Calculated properties

B3LYP-D4/C-PCM with no outer waters predicts that aqueous [Cu(C2H2O2S)(H2O)2]⁻ (distorted T-shaped, singlet, ligand bound by 1 thiol S; ligand, in any protonation state: thioglycolate) has a bond length from Cu to the ligand's thiol S of 2.179 Å, a length of the shortest Cu–OH₂ bond of 2.034 Å and a largest Cu–O_w bond distance of 2.286 Å.